DFT results

A dilute Re solute in Ti8N5 in P-4m2, no. 115 was studied in r²SCAN, where its heat of solution of Re on Ti's site equals 1.44 eV, its heat of solution of Re on Ti's site at saturation equals 2.02 eV and its change of volume by one atom of Re on Ti's site equals -2.0 Å³.